Simulation summary

Crystal; System; Theory; Al-O distance in the transition state (breaking bond) [Å]; Magnitude of the transition state's imaginary frequency (rigid slab) [cm-1]; Net Bader charge on the adsorbate in the transition state [e]; Zero-point correction to the forward barrier [eV]
Al(hfac)(ads) → Al(ads) + hfac(ads) on Cu(111); hfac: hexafluoroacetylacetonate; rev-vdW-DF2; 3.04; 63; -0.04; -0.05